DFT results

At the r2SCAN+rVV10 level, vacancy-compensated Er-doped Pca2₁ Hf0.5Zr0.5O2, Er on 6.25% of cation sites and vacancies on 1.56% of O sites (zero stress, single Hf15Zr15Er2O63 SQS, single domain, axis 1 ∥ long axis, axis 3 ∥ P (fluorite reference)) (remark: not checked against measurements) shows a stiffness coefficient C44 of 87 GPa, a stiffness coefficient C55 of 83 GPa and a stiffness coefficient C66 of 119 GPa.
At the LDA level, polar orthorhombic (Pca21) Hf0.5Zr0.5O2 with N on 1.56% of the anion sites and F on 1.56% of the anion sites (zero stress, single Hf16Zr16O62NF SQS, single domain, axis 1 ∥ long axis, axis 3 ∥ P (fluorite reference)) (remark: not checked against measurements) shows a stiffness coefficient C44 of 90 GPa, a stiffness coefficient C55 of 96 GPa and a stiffness coefficient C66 of 135 GPa.
According to LDA, polar o-ZrO2 co-doped with cation-site Gd (12.5%) and anion-site F (6.25%) (zero stress, single Zr28Gd4O60F4 SQS, single domain, axis 1 ∥ long axis, axis 3 ∥ P (fluorite reference)) (remark: not checked against measurements) has a stiffness coefficient C44 of 79 GPa, a stiffness coefficient C55 of 82 GPa and a stiffness coefficient C66 of 112 GPa.
According to r2SCAN, polar orthorhombic (Pca21) HfO2 with Al on 12.5% of the cation sites and F on 6.25% of the anion sites (stress-free, one quasi-random Hf28Al4O60F4 cell, single domain, axis 1 the long one and 3 along the polarization as counted from fluorite) (remark: not checked against measurements; a more distorted form of the stress-free polar phase is lower) has a stiffness coefficient C44 of 82 GPa, a stiffness coefficient C55 of 47 GPa and a stiffness coefficient C66 of 97 GPa.
According to PBEsol, Pca2₁ HfO2 with an uncompensated oxygen-vacancy concentration of 6.25% of the O sublattice (stress-free Hf32O60 cell, monodomain, 1 = long axis, 3 = polarization direction with fluorite as the nonpolar reference) (remark: not checked against measurements) has a stiffness coefficient C44 of 89 GPa, a stiffness coefficient C55 of 91 GPa and a stiffness coefficient C66 of 132 GPa.
At the r2SCAN level, Hf0.5Zr0.5O2 in the polar orthorhombic Pca2_1 phase ((011)-oriented film, ε = -1% (biaxial), one Hf16Zr16O64 special quasirandom structure, monodomain, x1 along the long cell axis, x3 along P referenced to fluorite) (remark: not checked against measurements) shows a stiffness coefficient C44 of 92 GPa, a stiffness coefficient C55 of 95 GPa and a stiffness coefficient C66 of 136 GPa.
At the r2SCAN level, vacancy-compensated Sc-doped Pca2₁ ZrO2, Sc on 6.25% of cation sites and vacancies on 1.56% of O sites (zero stress, single Zr30Sc2O63 SQS, single domain, axis 1 ∥ long axis, axis 3 ∥ P (fluorite reference)) (remark: not checked against measurements) shows a stiffness coefficient C44 of 79 GPa, a stiffness coefficient C55 of 76 GPa and a stiffness coefficient C66 of 110 GPa.
At the r2SCAN level, polar orthorhombic (Pca21) Hf0.5Zr0.5O2 with Ba on 6.25% of the cation sites and compensating vacancies on 3.12% of the O sites (stress-free, one quasi-random Hf15Zr15Ba2O62 cell, single domain, axis 1 the long one and 3 along the polarization as counted from fluorite) (remark: not checked against measurements) shows a stiffness coefficient C44 of 85 GPa, a stiffness coefficient C55 of 73 GPa and a stiffness coefficient C66 of 99 GPa.
According to PBEsol, polar o-HfO2 co-doped with cation-site Nb (3.12%) and anion-site N (1.56%) (zero stress, single Hf31NbO63N SQS, single domain, axis 1 ∥ long axis, axis 3 ∥ P (fluorite reference)) (remark: not checked against measurements) has a stiffness coefficient C44 of 91 GPa, a stiffness coefficient C55 of 92 GPa and a stiffness coefficient C66 of 133 GPa.
According to r2SCAN+rVV10, polar o-ZrO2 with 6.25% of the cations replaced by Ce ((111)-oriented film, ε = +2% (biaxial), one Zr30Ce2O64 special quasirandom structure, monodomain, x1 along the long cell axis, x3 along P referenced to fluorite) (remark: not checked against measurements) has a stiffness coefficient C44 of 78 GPa, a stiffness coefficient C55 of 63 GPa and a stiffness coefficient C66 of 100 GPa.
At the PBEsol level, polar orthorhombic (Pca21) ZrO2 with La on 6.25% of the cation sites and W on 3.12% of the cation sites (stress-free, one quasi-random Zr29La2WO64 cell, single domain, axis 1 the long one and 3 along the polarization as counted from fluorite) (remark: not checked against measurements) shows a stiffness coefficient C44 of 77 GPa, a stiffness coefficient C55 of 73 GPa and a stiffness coefficient C66 of 107 GPa.
According to LDA, polar orthorhombic (Pca21) Hf0.5Zr0.5O2 with Y on 6.25% of the cation sites and compensating vacancies on 1.56% of the O sites ((001) film at -1% biaxial strain, one quasi-random Hf15Zr15Y2O63 cell, single domain, axis 1 the long one and 3 along the polarization as counted from fluorite) (remark: not checked against measurements) has a stiffness coefficient C44 of 86 GPa, a stiffness coefficient C55 of 89 GPa and a stiffness coefficient C66 of 128 GPa.
At the HSE06 level, Pca2_1 ZrO2:(Y,Ce) with 12.5% Y and 6.25% Ce on the cation sublattice and 3.12% charge-compensating V_O on the O sublattice (zero stress, single Zr26Y4Ce2O62 SQS, single domain, axis 1 ∥ long axis, axis 3 ∥ P (fluorite reference)) (remark: not checked against measurements; the polar phase is strongly distorted) shows a stiffness coefficient C44 of 65 GPa, a stiffness coefficient C55 of 58 GPa and a stiffness coefficient C66 of 79 GPa.
At the PBEsol level, ZrO2 in the polar orthorhombic Pca2_1 phase ((011) film, equibiaxial strain -2%, single domain, long axis labelled 1, polarization axis labelled 3 with its sense taken from the fluorite parent) (remark: not checked against measurements) shows a stiffness coefficient C44 of 81 GPa, a stiffness coefficient C55 of 93 GPa and a stiffness coefficient C66 of 132 GPa.
According to PBEsol, Pca2_1 ZrO2:(La,Ge) with 6.25% La and 3.12% Ge on the cation sublattice and 1.56% charge-compensating V_O on the O sublattice (zero stress, single Zr29La2GeO63 SQS, single domain, axis 1 ∥ long axis, axis 3 ∥ P (fluorite reference)) (remark: not checked against measurements) has a stiffness coefficient C44 of 59 GPa, a stiffness coefficient C55 of 54 GPa and a stiffness coefficient C66 of 83 GPa.
According to r2SCAN+rVV10, polar orthorhombic (Pca21) HfO2 with Yb on 18.8% of the cation sites and compensating vacancies on 4.69% of the O sites (stress-free, one quasi-random Hf26Yb6O61 cell, single domain, axis 1 the long one and 3 along the polarization as counted from fluorite) (remark: not checked against measurements; the polar phase is strongly distorted; a more distorted form of the stress-free polar phase is lower) has a stiffness coefficient C44 of 61 GPa, a stiffness coefficient C55 of 56 GPa and a stiffness coefficient C66 of 87 GPa.
According to PBEsol, vacancy-compensated Tm-doped Pca2₁ ZrO2, Tm on 12.5% of cation sites and vacancies on 3.12% of O sites (zero stress, single Zr28Tm4O62 SQS, single domain, axis 1 ∥ long axis, axis 3 ∥ P (fluorite reference)) (remark: not checked against measurements) has a stiffness coefficient C44 of 46 GPa, a stiffness coefficient C55 of 59 GPa and a stiffness coefficient C66 of 89 GPa.
At the PBEsol level, vacancy-compensated Gd-doped Pca2₁ ZrO2, Gd on 18.8% of cation sites and vacancies on 4.69% of O sites (zero stress, single Zr26Gd6O61 SQS, single domain, axis 1 ∥ long axis, axis 3 ∥ P (fluorite reference)) (remark: not checked against measurements; the polar phase is strongly distorted; a more distorted form of the stress-free polar phase is lower; linear only in small strains) shows a stiffness coefficient C44 of 61 GPa, a stiffness coefficient C55 of 53 GPa and a stiffness coefficient C66 of 69 GPa.
At the PBEsol level, polar orthorhombic (Pca21) Hf0.5Zr0.5O2 with La on 6.25% of the cation sites and F on 3.12% of the anion sites (stress-free, one quasi-random Hf15Zr15La2O62F2 cell, single domain, axis 1 the long one and 3 along the polarization as counted from fluorite) (remark: not checked against measurements) shows a stiffness coefficient C44 of 80 GPa, a stiffness coefficient C55 of 76 GPa and a stiffness coefficient C66 of 112 GPa.
According to r2SCAN, Pca2₁ Hf0.5Zr0.5O2 with an uncompensated oxygen-vacancy concentration of 1.56% of the O sublattice ((001)-oriented film, ε = 0% (biaxial), one Hf16Zr16O63 special quasirandom structure, monodomain, x1 along the long cell axis, x3 along P referenced to fluorite) (remark: not checked against measurements) has a stiffness coefficient C44 of 91 GPa, a stiffness coefficient C55 of 89 GPa and a stiffness coefficient C66 of 129 GPa.
According to r2SCAN, vacancy-compensated Dy-doped Pca2₁ ZrO2, Dy on 18.8% of cation sites and vacancies on 4.69% of O sites (zero stress, single Zr26Dy6O61 SQS, single domain, axis 1 ∥ long axis, axis 3 ∥ P (fluorite reference)) (remark: not checked against measurements; the polar phase is strongly distorted; a more distorted form of the stress-free polar phase is lower) has a stiffness coefficient C44 of 64 GPa, a stiffness coefficient C55 of 53 GPa and a stiffness coefficient C66 of 73 GPa.
According to HSE06, Pca2_1 HfO2:(La,Si) with 6.25% La and 3.12% Si on the cation sublattice and 1.56% charge-compensating V_O on the O sublattice (zero stress, single Hf29La2SiO63 SQS, single domain, axis 1 ∥ long axis, axis 3 ∥ P (fluorite reference)) (remark: not checked against measurements; a more distorted form of the stress-free polar phase is lower) has a stiffness coefficient C44 of 84 GPa, a stiffness coefficient C55 of 66 GPa and a stiffness coefficient C66 of 105 GPa.
According to HSE06, vacancy-compensated Sm-doped Pca2₁ Hf0.5Zr0.5O2, Sm on 12.5% of cation sites and vacancies on 3.12% of O sites (zero stress, single Hf14Zr14Sm4O62 SQS, single domain, axis 1 ∥ long axis, axis 3 ∥ P (fluorite reference)) (remark: not checked against measurements; the polar phase is strongly distorted) has a stiffness coefficient C44 of 71 GPa, a stiffness coefficient C55 of 59 GPa and a stiffness coefficient C66 of 78 GPa.
According to LDA, polar orthorhombic (Pca21) HfO2 with Ga on 12.5% of the cation sites and Nb on 12.5% of the cation sites (zero stress, single Hf24Ga4Nb4O64 SQS, single domain, axis 1 ∥ long axis, axis 3 ∥ P (fluorite reference)) (remark: not checked against measurements) has a stiffness coefficient C44 of 78 GPa, a stiffness coefficient C55 of 76 GPa and a stiffness coefficient C66 of 114 GPa.
According to LDA, vacancy-compensated Gd-doped Pca2₁ HfO2, Gd on 6.25% of cation sites and vacancies on 1.56% of O sites ((001)-oriented film, ε = +2% (biaxial), one Hf30Gd2O63 special quasirandom structure, monodomain, x1 along the long cell axis, x3 along P referenced to fluorite) (remark: not checked against measurements) has a stiffness coefficient C44 of 86 GPa, a stiffness coefficient C55 of 74 GPa and a stiffness coefficient C66 of 108 GPa.
According to PBEsol, polar orthorhombic (Pca21) HfO2 with In on 6.25% of the cation sites and compensating vacancies on 1.56% of the O sites ((111) film at 0% biaxial strain, one quasi-random Hf30In2O63 cell, single domain, axis 1 the long one and 3 along the polarization as counted from fluorite) (remark: not checked against measurements) has a stiffness coefficient C44 of 85 GPa, a stiffness coefficient C55 of 83 GPa and a stiffness coefficient C66 of 117 GPa.
According to HSE06, polar orthorhombic (Pca21) Hf0.5Zr0.5O2 with Ca on 6.25% of the cation sites and Nb on 12.5% of the cation sites (zero stress, single Hf13Zr13Nb4Ca2O64 SQS, single domain, axis 1 ∥ long axis, axis 3 ∥ P (fluorite reference)) (remark: not checked against measurements) has a stiffness coefficient C44 of 83 GPa, a stiffness coefficient C55 of 72 GPa and a stiffness coefficient C66 of 115 GPa.
According to r2SCAN+rVV10, polar orthorhombic (Pca21) ZrO2 with Ba on 6.25% of the cation sites and compensating vacancies on 3.12% of the O sites (stress-free, one quasi-random Zr30Ba2O62 cell, single domain, axis 1 the long one and 3 along the polarization as counted from fluorite) (remark: not checked against measurements) has a stiffness coefficient C44 of 82 GPa, a stiffness coefficient C55 of 75 GPa and a stiffness coefficient C66 of 99 GPa.
At the PBEsol level, vacancy-compensated Al-doped Pca2₁ Hf0.5Zr0.5O2, Al on 12.5% of cation sites and vacancies on 3.12% of O sites ((001)-oriented film, ε = 0% (biaxial), one Hf14Zr14Al4O62 special quasirandom structure, monodomain, x1 along the long cell axis, x3 along P referenced to fluorite) (remark: not checked against measurements; the polar phase is strongly distorted; a more distorted form of the stress-free polar phase is lower; linear only in small strains) shows a stiffness coefficient C44 of 71 GPa, a stiffness coefficient C55 of 29 GPa and a stiffness coefficient C66 of 59 GPa.
At the r2SCAN+rVV10 level, polar orthorhombic (Pca21) HfO2 with La on 6.25% of the cation sites and Nb on 6.25% of the cation sites ((001)-oriented film, ε = -2% (biaxial), one Hf28La2Nb2O64 special quasirandom structure, monodomain, x1 along the long cell axis, x3 along P referenced to fluorite) (remark: not checked against measurements) shows a stiffness coefficient C44 of 95 GPa, a stiffness coefficient C55 of 100 GPa and a stiffness coefficient C66 of 146 GPa.
At the PBEsol level, vacancy-compensated In-doped Pca2₁ ZrO2, In on 6.25% of cation sites and vacancies on 1.56% of O sites ((001)-oriented film, ε = 0% (biaxial), one Zr30In2O63 special quasirandom structure, monodomain, x1 along the long cell axis, x3 along P referenced to fluorite) (remark: not checked against measurements) shows a stiffness coefficient C44 of 76 GPa, a stiffness coefficient C55 of 75 GPa and a stiffness coefficient C66 of 106 GPa.
At the r2SCAN+rVV10 level, polar o-HfO2 co-doped with cation-site V (6.25%) and anion-site N (3.12%) (zero stress, single Hf30V2O62N2 SQS, single domain, axis 1 ∥ long axis, axis 3 ∥ P (fluorite reference)) (remark: not checked against measurements) shows a stiffness coefficient C44 of 90 GPa, a stiffness coefficient C55 of 81 GPa and a stiffness coefficient C66 of 127 GPa.